Computed values

Calculations on a Zn atom (bonded to 5 O; 3.05 Å from the defect) at interstitial H (charge -1; as H on metal; nearest metals Zn at 1.7 Å, In at 2.0 Å, Ga at 2.4 Å, Zn at 3.0 Å and Ga at 3.1 Å) in a-InGaZnO<sub>4</sub> cooled at a rate of 3 × 10¹² K/s with DFT-r2SCAN (remark: not checked against measurements; a learned potential made the glass; usually not the lowest form at this charge; without the cell's charged background, about 0.2 eV higher per unit of positive charge; with the core hole its sign may differ) yield a Zn 1s XPS binding energy shift (initial-state approximation) referenced to the mean of all Zn sites in the defect-free film of -0.33 eV and a defect-induced initial-state shift in the Zn 1s binding energy of the same atom of -0.06 eV.